Calculated properties

| Crystal | Symmetry | Case | Theory | Remark | Result |
|---|---|---|---|---|---|
| Sn-O bond breaking by acid hydrolysis (H3O⁺, aqueous) in the Sn(OH)3-OSn(OH)3 cluster model of SnO2 | - | 4 extra explicit H2O, [etchant] = 1 M, hydrolysis pathway | ωB97M-V/C-PCM//B3LYP-D4 | this method missed its lab check; includes the metal's uptake of water; the metal may hold too few waters; forms with a further bridge, which can be much lower, were left out | free energy of the pre-reaction complex with respect to the isolated reactants at 25 °C -111.9 kJ/mol; Gibbs energy of the transition state relative to the separated reactants (Sn-O breaks and 2 H transfers, 25 °C) -57.8 kJ/mol; relative Gibbs energy of the post-reaction complex (25 °C, separated reactants as zero) -102.1 kJ/mol |
| zinc-blende GeSi | No. 216 | B_Ge-P_Ge pair, ordered alloy, charge state 0, Cs symmetry | r²SCAN | - | average distance between the defect B and its 4 neighbouring Si atoms in a supercell of 64 lattice sites sampled at a single k-point 2.105 Å; average distance between the defect P and its 4 neighbouring Si atoms in a supercell of 64 lattice sites sampled at a single k-point 2.385 Å; total magnetic moment (spin contribution) 0 μB |
| hexagonal GaN | - | Al_Ga-Be_Ga pair, charge 0, Cs symmetry, local vibrational mode: the 4th highest of 8, in a phonon gap | r²SCAN | its lab check passed, but had no case like this | vibrational frequency in the harmonic approximation 449 cm⁻¹ |
| a-InZnO (In:Zn = 1:2) | - | Zn atom (bonded to 4 O at 1.90 to 2.12 Å), no defects, quench #7 | LAK on r2SCAN geometries | such values missed their lab check; a learned potential made the glass | ⁶⁷Zn NQCC (C_Q) 27.1 MHz |